1. ordered Ta₀.₅Nb₀.₅V₅ (space group C2/m): PBEsol average distance from Nb to its 14 nearest neighbors 2.825 Å, average distance from Ta to its 14 nearest neighbors 2.822 Å
2. NbCr5RuPd (space group Pmm2): PBEsol average distance from Nb to its 14 nearest neighbors 2.741 Å
3. AuIrNbV₅ (space group Pmm2): r2SCAN average distance from Nb to its 14 nearest neighbors 2.840 Å